DFT results

TiMoN2 (P-3m1), (10-10) surface, 7.3 Å film | rVV10 | density of states within about 0.2 eV of the Fermi energy: 0.580 states/eV per atom
iron diantimonide (Pnnm, #58), (010) surface, 13.0 Å film | PBE | density of states within about 0.2 eV of the Fermi energy: 0.835 states/eV per atom | spin polarization P close to the Fermi level: -31.13 % | largest on-site spin moment: 2.038 Bohr magnetons
TiVGe4 (F222) | r2SCAN | density of states within about 0.2 eV of the Fermi energy: 0.423 states/eV per atom
SnTiSe₄ (P2/m, #10) | rVV10 | density of states within about 0.2 eV of the Fermi energy: 0.345 states/eV per atom
Mo₂W₃ (Fmmm, #69), (010) surface, 6.7 Å film | PBEsol | density of states within about 0.2 eV of the Fermi energy: 0.959 states/eV per atom
Mo2ReS3Se3 (Cm), sheet, 2 layers | optB88-vdW (remark: doubtful: the cell may not be fully relaxed) | density of states within about 0.2 eV of the Fermi energy: 0.500 states/eV per atom
yttrium diboride, (11-20) film, about 12 Å thick | r2SCAN | density of states within about 0.2 eV of the Fermi energy: 0.346 states/eV per atom
palladium, (10-10) film, about 9 Å thick, with Pt for the outermost Pd | LDA | density of states within about 0.2 eV of the Fermi energy: 1.518 states/eV per atom
zirconium nitride (P6₃/mmc, #194), (10-10) surface, 5.5 Å film | PBEsol | density of states within about 0.2 eV of the Fermi energy: 0.436 states/eV per atom
LaNi2Si2 (I4/mmm), (100) surface, 4.1 Å film | PBEsol (remark: doubtful) | density of states within about 0.2 eV of the Fermi energy: 0.829 states/eV per atom
NiAs-type CuSn, (10-10) surface, 14.6 Å film | rev-vdW-DF2 (remark: doubtful) | density of states within about 0.2 eV of the Fermi energy: 0.393 states/eV per atom
Mo₃B₂ (P4/mbm, #127) | PBE | density of states within about 0.2 eV of the Fermi energy: 0.542 states/eV per atom